{"formula": "Sc4MgZnS8", "sg": "F-43m", "case": "neutral Zn interstitial, 28-atom cell", "xc": "GGA-PBEsol", "maximum host-atom displacement Δr_max [Å]": 2.181}
{"formula": "In2TeSe", "sg": "P63mc", "xc": "DFT-LDA", "mean atomic volume [Å³/atom]": 31.4}
{"formula": "AlN", "sg": "Fm-3m", "case": "(110) surface, 10.1 Å film", "observed": "AlN (P63mc): ionisation energy 9.5 eV (air-exposed epitaxial film, unchanged after sputter and anneal, synchrotron ARUPS)", "xc": "PBE+D4", "ionization energy [eV]": 4.67}
{"formula": "GeO6Si2", "sg": "C2", "case": "aluminum substitutional on silicon (AlSi), 12.5% Al", "xc": "GGA-PBE", "total magnetic moment per cell [μB]": 1, "largest local spin magnetic moment μ_spin [μB]": 0.121}
{"formula": "GaIn3Se4", "sg": "P3m1", "case": "neutral missing indium atom (VIn) (site 3 of 3), 32-atom cell", "xc": "DFT-LDA", "remark": "doubtful: the moment doesn't fit the electron count, so bands are partly filled on this k-mesh", "total magnetic moment per cell [μB]": 0.523, "largest local spin magnetic moment μ_spin [μB]": 0.048}
{"formula": "CoNiSi2", "sg": "P21", "case": "(001) surface, 4.4 Å film", "xc": "AM05", "electron work function [eV]": 4.64}
{"formula": "alpha-Ga", "case": "under +2.4% of biaxial strain in the (100) plane", "xc": "optB86b-vdW", "N(E) within ~0.4 eV of EF [states/eV per atom]": 0.268}
{"formula": "cinnabar-type CdTe", "observed": "CdTe (zincblende, F-43m): band gap 1.56 eV (300 K)", "xc": "GGA-PBEsol", "remark": "doubtful: the gap is so narrow that the bands may be crossed or inverted", "computed VBM–CBM gap [eV]": 0.10}
{"formula": "alpha-Cl2Mg", "case": "selenium substitutional on chlorine (SeCl), under +2% of biaxial strain in the (0001) plane, 12.5% Se", "xc": "PBE+D3(BJ)", "total magnetic moment per cell [μB]": 1, "largest local spin magnetic moment μ_spin [μB]": 0.471}
{"formula": "alpha-Ta2C", "sg": "P-3m1", "case": "P substituting for C, 1 in 9", "xc": "GGA-PBEsol", "substitutional energy [eV]": 1.78}
{"formula": "CN3Ti2Zr2", "sg": "R-3m", "xc": "r²SCAN", "unit-cell parameter a [Å]": 3.148, "cell parameter along the c axis [Å]": 30.77}
{"formula": "Sc2TiSiO7", "sg": "Cm", "case": "(010) surface, 4.3 Å film", "xc": "GGA-PBEsol", "surface formation energy [J m⁻²]": 1.41}
{"formula": "B2NP", "sg": "P3m1", "case": "(11-20) face, 7.2 Å film", "xc": "GGA-PBE", "average nearest-neighbor distance ⟨dNN⟩ [Å]": 1.628, "slab thickness d between the centres of the outermost atoms [Å]": 6.546, "minimum atomic pair distance r_min [Å]": 1.443}
{"formula": "AsNb2P", "sg": "Pc", "case": "(010) face, 14.5 Å film", "xc": "GGA-PBEsol", "ionization energy [eV]": 4.04}
{"formula": "Cd2CuGaS4", "sg": "I-42m", "case": "magnesium substitutional on copper (MgCu), 1 in 5", "xc": "PET-MAD-S 1.6 (machine-learned potential)", "substitutional energy [eV]": -1.88}
{"formula": "Ga5P4Sb", "sg": "I-4m2", "case": "(100) face, 7.9 Å film", "xc": "GGA-PBEsol", "computed smallest direct gap [eV]": 0.722}